Computed values

crystal  space group  method  remark  result  experimental value
SrGeSO<sub>6</sub>  P312, #149  G0W0+BSE  -  binding energy of the lowest direct exciton 1.301 eV; refractive index at 589 nm with excitons 1.793  -
CO2  C2  HSE06+BSE  -  binding energy of the lowest direct exciton 1.751 eV; energy of the lowest bright exciton 8.277 eV; refractive index at 589 nm with excitons 1.716  CO2 (solid, Pa-3): refractive index = 1.41 (at 589 nm)
Fr<sub>3</sub>LaF<sub>6</sub>  I4/m, #87  HSE06+BSE  doubtful  binding energy of the lowest direct exciton 1.292 eV; refractive index at 589 nm with excitons 1.562  -
SrMgS<sub>2</sub>O<sub>8</sub>  R-3, #148  HSE06+BSE  -  binding energy of the lowest direct exciton 1.148 eV; energy of the lowest bright exciton 7.119 eV; refractive index at 589 nm with excitons 1.709  -